Q: What does DFT (LDA) give for ordered Ba<sub>0.8</sub>Sr<sub>0.2</sub>Zn in P4/mmm, tetragonal?
A: The energy of formation is -0.06 eV/atom.

Q: What does hybrid DFT (HSE06) give for InVO<sub>4</sub> in I4<sub>1</sub>/a, tetragonal?
A: The energy of formation is -2.08 eV/atom.

Q: What does PBEsol+D3(BJ) give for Cs2Zn2STe2 in C2/m (remark: doubtful: it includes the strain energy of another functional's geometry)?
A: The energy of formation is -0.81 eV/atom.

Task: estimate the DFT (LDA) result for Au<sub>2</sub>Cu in I4/mmm, tetragonal (remark: doubtful: it includes the strain energy of another functional's geometry).
Answer: energy of formation -0.02 eV/atom

Q: What does DFT (r2SCAN) give for BaAuSbTe<sub>3</sub> in P2<sub>1</sub>/m, monoclinic?
A: The energy of formation is -0.73 eV/atom.

Task: estimate the SevenNet-l3i5 (machine-learned potential) result for TiTa<sub>3</sub>W<sub>2</sub>N<sub>6</sub> in P3m1, trigonal.
Answer: energy of formation -0.89 eV/atom

Q: What does DFT (r2SCAN) give for ordered PbS<sub>0.25</sub>Se<sub>0.75</sub> in P2<sub>1</sub>/m, monoclinic?
A: The energy of formation is -0.68 eV/atom.

Q: What does DFT (PBEsol) give for Fe<sub>4</sub>Co<sub>2</sub>PtNi<sub>9</sub> in Pmmm, orthorhombic?
A: The energy of formation is -0.08 eV/atom.

Q: What does hybrid DFT (HSE06) give for ordered ZnGeSb<sub>0.5</sub>P<sub>1.5</sub> in C2, monoclinic?
A: The energy of formation is -0.18 eV/atom.

Task: estimate the MS2 result for Ti5Pd2NiSi8 in Pm (remark: doubtful: it includes the strain energy of another functional's geometry).
Answer: energy of formation -0.44 eV/atom

Q: What does hybrid DFT (HSE06) give for Ga6N3PAs2 in P31m (remark: doubtful: it includes the strain energy of another functional's geometry)?
A: The energy of formation is -0.17 eV/atom.

Task: estimate the DFT (PBEsol) result for ordered HfTa<sub>0.5</sub>Nb<sub>1.5</sub>WSi<sub>2</sub> in Pm, monoclinic.
Answer: energy of formation -0.55 eV/atom

Q: What does r²SCAN+SOC give for ordered Ga<sub>0.8</sub>Al<sub>0.2</sub>P<sub>0.2</sub>Sb<sub>0.8</sub> in R3m, rhombohedral (remark: doubtful: it includes the strain energy of another functional's geometry)?
A: The energy of formation is -0.25 eV/atom.

Q: What does r²SCAN+rVV10 give for Ta<sub>2</sub>VSi<sub>2</sub> in P4/mbm, tetragonal (remark: doubtful: it includes the strain energy of another functional's geometry)?
A: The energy of formation is -0.59 eV/atom.

Q: What does r²SCAN+rVV10 give for Hf<sub>2</sub>PdNi<sub>3</sub>Al<sub>2</sub> in P3m1, trigonal?
A: The energy of formation is -0.68 eV/atom.

Q: What does LAK give for HfZr<sub>5</sub>GaBi<sub>2</sub> in Amm2, orthorhombic (remark: doubtful: it includes the strain energy of another functional's geometry)?
A: The energy of formation is -0.40 eV/atom.